Formula, Symmetry, System, Method, Remark, M_tot per cell [Bohr magnetons], Maximum local spin moment [Bohr magnetons]
RbLiMoO4, Cc, "Pb substituting for Li, 1 in 4", DFT-PBEsol, doubtful, 0.500, 0.086
X1-LSO, -, "H on the O site (site 2 of 5), 1 in 20", HLE16, -, 0.999, 0.242